At the HISS + transition-state theory with a kT/h prefactor level, a regular arsenic-arsenic bond near the interface of Al₂O₃ with the arsenic-terminated (001) face of In₀.₅Ga₀.₅As (1.2 Å into the In0.5Ga0.5As from interface 1, the upper As-terminated (001) face of In0.5Ga0.5As against Al2O3, total charge 0, reaction: among the atoms of As-As + HF, a step that breaks As-As, Al-O and F-H and forms As-As, As-H, Al-F and Al-F) (remark: one path at one site in one model; a more direct path may be much lower; an end point may not be fully relaxed; not checked against measurements) shows a lg(k_f/s⁻¹), ZPE-corrected, at 125 °C of 10.2, a lg(k_f/s⁻¹), ZPE-corrected, at 400 °C of 11.5, a log10 of the ZPE-corrected reverse rate constant in s⁻¹ at 125 °C of -12.9 and a log10 of the ZPE-corrected reverse rate constant in s⁻¹ at 400 °C of -2.1.
According to r2SCAN, the Cu(111)/Si-terminated 3C-SiC(111) coincidence interface containing H (solute coverage 1 atom per 0.72 nm², 13:9 coincidence cell, 13.9° rotation, SiC strained -1.4% and -1.4%) (remark: not checked against measurements; an idealized interface, with no sites tried inside the SiC; the conductor would break within itself first; includes a transfer of charge that parted faces wouldn't have) has an E_seg^FS, interstitial solute from bulk Cu to the SiC fracture surface (negative = bound) of -1.96 eV.
At the r2SCAN+rVV10 level, CO adsorbed on hydroxylated hexagonal La₂O₃(0001) with 10.0 OH per nm² (non-dissociative adsorption, θ = 0.83 nm⁻²) (remark: one of several forms of this termination; the surface is metastable, as it has a lower form) shows a sum of the net atomic Bader charges over the adsorbate of -0.04 e and an adsorption-induced vacuum level shift of 0.17 eV.
At the r2SCAN level, Si-site P (P_Si) in alpha-quartz silicon dioxide (net magnetization 0 μB (q = +1), 1 μB (q = 0)) (remark: one charge is never the lowest (negative U); such barriers missed their lab check, and real ones can be far lower) shows a ΔE_b for hole capture, q = 0 (classical, from potential energy curves along the configuration coordinate) of 0.47 eV.
According to r2SCAN with HSE06 band edges, In-site Ce (Ce_In) in IGZO [R3m] (remark: a further charge may be stable; not checked against measurements) has a maximum stable charge state of 1 e and a lowest stable charge state q of 0.00 e.
At the r2SCAN+rVV10 level, the etch step (*Si)2(*SiH)CH + HCl(g) → (*Si)2CH2 + *SiHCl (HCl breaking the C-Si dimer bond; C in place of the reacting Si atom) on Si(100)(2×1) with two H atoms per dimer (one on each Si) (A_cell = 1.18 nm²) (remark: not checked against measurements) shows an adsorption energy ΔE_ads of the unreacted species (more negative = more strongly bound) of -0.24 eV and a relative energy of the product (separated reactants = 0) of -1.85 eV.
At the r2SCAN+rVV10 level, MgCp2 adsorbed on amorphous Al2O3 with 7.2 OH per nm² (non-dissociative adsorption, θ = 0.90 nm⁻²) (remark: partly dissociated, with a bond stretched by over 18%; one small patch, and a learned potential made the glass; the surface is metastable, as it has a lower form; a bond of the surface opens) shows a sum of the net atomic Bader charges over the adsorbate of 0.14 e and an adsorption-induced vacuum level shift of 0.83 eV.
According to transition-state theory on HSE06-D3(BJ)//r2SCAN+rVV10, MoO2Cl2 adsorbed on a full inhibitor layer of 1,2-ethanedithiol (bound by ethanedithiol + NH2* → C2H5S2* + NH3; 3.4 per nm²) on a-Si₃N₄ with 4.3 NH₂/nm² and 4.3 NH/nm² (1.16 nm² surface unit cell, gas-phase pressure of 10 Pa) (remark: not checked against measurements; one patch of a glass that a learned potential made; the reference layer relaxed to a lower form; the slab has a lower form; with estimated vibrations) has a common logarithm of the fraction of sites occupied by the intact molecule at equilibrium at 400 °C, disregarding reactions of -8.5.
According to r2SCAN+rVV10, a B atom (bonded to 3 Cl, and to 3 Mo of the surface) of intact adsorbed BCl3 on Mo(110) (clean surface) (adsorbed at an areal density of 0.89/nm²) (remark: at best metastable, as a reacted form is lower) has a d_min(B–Cl) of 1.88 Å, a longest B–Cl bond length of 1.89 Å, a shortest B(adsorbate)–Mo(surface) bond length of 2.36 Å, a distance from B to the farthest surface Mo atom bonded to it of 2.60 Å and a height h above the top non-H atom of the adsorbate-free slab of 2.0 Å.
At the ωB97X-D3(BJ) level, the complex between the products PtF₅ and HF of the gas-phase PtF₆ + H abstraction reaction (doublet state) shows a ΔS(298 K, 1 bar) relative to separated reactants of -69.5 J/(mol K), a Σq_Hirshfeld (atoms of reactant 1) of -0.27 e and a net unpaired spin population on the atoms from the first reactant of 1.00.
According to r2SCAN, CaRu₂Ge₂ [I4/mmm] (DFT-r2SCAN optimised crystal structure) has a Sharvin conductance per unit area through the (001) plane of 0.189 ×10¹⁵ S/m², a Sharvin conductance per unit area through the (100) plane of 0.351 ×10¹⁵ S/m², a Sharvin conductance per unit area through the (110) plane of 0.343 ×10¹⁵ S/m², a Sharvin conductance per unit area through the (101) plane of 0.343 ×10¹⁵ S/m² and a Sharvin conductance per unit area through the (111) plane of 0.340 ×10¹⁵ S/m².
At the r2SCAN + defect scattering theory level, nitrogen displaced off-center from the molybdenum lattice site in Mo₃Al [Pm3̄n] (remark: not checked against measurements; another form has nearly the same energy) shows a dilute-limit defect resistivity per at.% of 41.5 μΩ cm per at.%.
At the RPBE ΔSCF on r2SCAN+rVV10 geometries level, a surface Al atom (bonded to 6 Ru and 4 Al, and to Cl and Nb of the adsorbate; level with the adsorbate-free surface's top heavy atom) beside reacted NbCl5 (split into Cl3Nb (on Al and Ru) and 2 × Cl (on Al and Ru)) on clean (110)-oriented RuAl surface (adsorbed at an areal density of 1.00/nm²) (remark: its lab check passed, but had no case like this; its calibration, in a metal, may not carry over; other products may be lower) shows an Al 2p3/2 binding energy (referenced to the Fermi level, calibrated to one measured line) of 72.51 eV.
According to rev-vdW-DF2, Ta(CH₃)₃ adsorbed on the nitrogen-terminated (101̄1) face of epsilon-phase TaN has a Bader net charge Q_ads of -0.17 e, a work function shift on adsorption at 1 adsorbate per 1.12 nm² of -0.34 eV and a highest harmonic vibrational frequency of the adsorbate of 2985 1/cm.
According to PBEsol, wurtzite AlN alloyed with Sc at 8.33% of the cation sites ((0001) thin film, -3% epitaxial strain, one Al₄₄Sc₄N₄₈ SQS supercell, lowest unconstrained path found for ferroelectric switching of 48 f.u.) (remark: not checked against measurements) has a barrier height for polarization switching of 90.2 meV per formula unit.
At the RPBE ΔSCF on r2SCAN+rVV10 geometries level, a Mo atom (in ClMoO2; bonded to 2 O and Cl, and to O of the surface) of reacted MoO2Cl2 (split into ClMoO2 (on O and Ru) and Cl (on Ru)) on Ru(0001), with a quarter layer of O in hcp hollows (2×2) (coverage 0.99 per nm²) (remark: its lab check passed, but had no case like this; its calibration, in a metal, may not carry over; other products may be lower; less sure for a transition metal in a compound) shows a Mo 3d5/2 binding energy (referenced to the Fermi level, calibrated to one measured line) of 229.73 eV.
At the RPBE//r2SCAN+rVV10 level, the ligand transfer O* + COF2 → O-COF* + F*, which hands F to a top Mo atom (originally bonded to 6 O) on bare alpha-MoO₃(010) (1.29 nm² slab cell) (remark: not checked against measurements; the slab may be too thin) shows an activation energy from the adsorbed state of 1.77 eV, a ΔE_TS (relative to the separated reactants) of 2.05 eV, a barrier height for the reverse reaction of 0.99 eV and an overall activation energy, taken as the largest climb from any state to a later one of 2.05 eV.
At the LAK on r2SCAN geometries level, an O atom (of a hydroxyl; neighbours In at 2.20 Å (which has 4 O), In at 2.24 Å (6 O), In at 2.27 Å (5 O); H at 1.007 Å; 1.01 Å from the defect) at interstitial H (charge -1; as a hydroxyl; nearest metals Zn at 2.3 Å, In at 2.5 Å, In at 2.6 Å, In at 2.8 Å and In at 2.8 Å) in indium zinc oxide (amorphous, 1 In per 1 Zn) (remark: such values missed their lab check; a learned potential made the glass; metals trap two of the electrons, and in HSE06 such forms are almost never as stable as charge +1; includes a lasting rearrangement of the glass) shows an electric quadrupole coupling constant C_Q of the O-17 nucleus of -4.36 MHz and a quadrupole asymmetry parameter η of 0.47.
According to scalar-relativistic r2SCAN, an isolated neutral Si–Hg atom pair (spin-polarized (unrestricted), lowest state found) has a ⟨S^2⟩ at 2 Å separation of 2.02, a ⟨S^2⟩ at 2.2 Å separation of 2.01 and a ⟨S^2⟩ at 2.4 Å separation of 2.01.
According to PBEsol ΔSCF on r2SCAN+rVV10 geometries, a Sn atom (in C6H18N3Sn; bonded to 3 N, and to Ti of the surface) of reacted Sn(NMe2)4 (split into C6H18N3Sn (on Ti) and C2H6N (on Ti)) on clean (100)-oriented TiN surface (adsorbed at an areal density of 0.86/nm²) (remark: its lab check passed, but had no case like this; its calibration, in a metal, may not carry over; other products may be lower) has a Sn 3d5/2 binding energy (referenced to the Fermi level, calibrated to one measured line) of 486.03 eV.
According to PBEsol, the perovskite polymorph of SrTiO₃ ((111) film clamped to the lattice of SrRuO3, space group R3c, pseudocubic axes a ≤ b ≤ c) (remark: the same calculation in PBEsol on the r2SCAN+rVV10 structure missed its lab check) has an a-axis high-frequency permittivity ε_∞ of 6.14, an ion-clamped dielectric constant along b of 6.14 and a high-frequency dielectric constant along c of 6.17.
According to DD-r2SCAN, the F-vacancy pair (F_O–V_O) in m-hafnium dioxide (on O bonded to 4 Hf at 2.20 Å on average and O bonded to 3 Hf at 2.08 Å on average, magnetization 0 μB per cell at charge +1 and 1 μB per cell at charge 0) (remark: the host also self-traps holes; such values missed their lab check) has a vertical emission energy for radiative capture of a hole by the defect in charge state 0 of 4.57 eV and a vertical photoionization energy for hole emission from charge state +1 of 6.30 eV.
According to rev-vdW-DF2, SiClF3 adsorbed on Si-terminated C49-TiSi2(021) (axes a < c < b) (remark: this method missed its lab check) has an adsorption energy ΔE_ads (exothermic negative) of -0.24 eV and a formation energy (gas-phase reference states: HF, SiH₄, HCl, H₂) of -4.88 eV.
At the r2SCAN level, an O atom (bonded to 4 Zn; 3.80 Å from the defect) at interstitial H (charge +1; as a hydroxyl; nearest metals Zn at 2.4 Å, Zn at 2.5 Å, Zn at 2.5 Å, Zn at 2.6 Å and Ga at 2.8 Å) in amorphous In-Ga-Zn oxide (In:Ga:Zn = 1:3:6) (remark: such values missed their lab check; a learned potential made the glass) shows an electric quadrupole coupling constant C_Q of the O-17 nucleus of 3.25 MHz and a quadrupole asymmetry parameter η of 0.56.
At the HSE06 on r2SCAN geometries level, an In atom (bonded to 6 O at 2.12 to 2.32 Å) in amorphous In-Ga-Zn oxide (In:Ga:Zn = 3:1:1) (defect-free, quenched sample 2) (remark: such values missed their lab check, which had only other elements; a learned potential made the glass) shows a ¹¹⁵In NMR quadrupolar coupling parameter C_Q of -211 MHz.
According to HSE06 + Boltzmann transport with a constant mean free path, YRu₂Si₂ [I4/mmm] (DFT-r2SCAN optimised crystal structure) (remark: the same calculation in r2SCAN missed its lab check) has an apparent carrier concentration from the magnitude of the mean Hall coefficient at 295 K of 3.71 ×10²² cm⁻³ and a Hall mobility at 295 K divided by the mean free path in nm of 1.21 cm2/V·s.
According to optB88-vdW on rev-vdW-DF2 geometries, an ordered monolayer of the carboxylic acid C19H38O2 (R-COOH → RCOO* + ½ H2, R = octadecyl) on bare Ag(111) (5.56 molecules per nm², 2 per cell) (remark: not checked against measurements; noisy by about 0.05 eV) has a φ (uncoated substrate) of 4.77 eV.
At the PBEsol level, Pca21-phase Hf₀.₅Zr₀.₅O₂ doped with 6.25% Gd and 6.25% Ga (cation-site basis) and containing 3.12% compensating O vacancies (O-site basis) (zero external stress, random alloy modelled by one Hf₁₄Zr₁₄Gd₂Ga₂O₆₂ SQS) shows a mean strain-clamped static permittivity, electronic plus ionic of 26.0, a κ along the long axis a (static, fixed strain) of 21.1, an ε_22(0), electronic plus ionic, at fixed strain of 26.4 and a static dielectric tensor component ε_33 at fixed strain, with 3 along the polar axis c of 30.4.
At the RPBE//r2SCAN+rVV10 level, the etch step *Al + *NH + HCl(g) + H2O(g) → *Al-Cl + *NH-H + H2O(g) (HCl splitting its H-Cl bond over Al and NH, with H2O as the proton's relay) on AlN(10-10), with one F on each top Al and one H on each top N (0.93 nm² cell) (remark: not checked against measurements) shows an activation energy from the adsorbed state of 2.60 eV, a ΔE_TS vs. isolated reactants of 2.39 eV and a backward activation energy E_a,b (adsorbed products as reference) of 0.27 eV.
At the PBE0-D3(BJ)/SMD//B3LYP-D4 level, the aqueous cleavage of the Si-F bond of Si(OSiH3)3-F (a cluster model of fluorinated SiO2) by HO2⁻ (keeping its O-O bond) (3 additional explicit H₂O, etchant at 1 mol L⁻¹, associative reaction path) (remark: this method missed its lab check) shows a Δ‡G at 25 °C (greatest increase from the reactants or any preceding local minimum) of 34.5 kJ/mol and a log10 of the per-bond transition state theory rate in s⁻¹ at 25 °C in 1 M etchant of 6.7.
At the RPBE on r2SCAN+rVV10 geometries level, one Hf atom on free-standing monolayer 1T-ZrS2 with one S vacancy in the upper face (remark: not checked against measurements; may not be converged; a trap on the path costs more to leave; assumes that the spin changes freely) shows an energy barrier for penetration through the sheet from above, measured from the landing site of 1.06 eV and an energy barrier for penetration through the sheet from below, measured from the landing site of 1.67 eV.
At the transition-state theory on ωB97M(2)//PBE0-D3(BJ) level, the gas-phase reaction GaH2(NEtMe) → GaH2(NHMe) + C2H4 (remark: not checked against measurements) shows a log10 of the high-pressure-limit rate constant in s⁻¹ at 200 °C of -20.7, a log10 of the high-pressure-limit rate constant in s⁻¹ at 300 °C of -14.7 and a log10 of the high-pressure-limit rate constant in s⁻¹ at 400 °C of -10.5.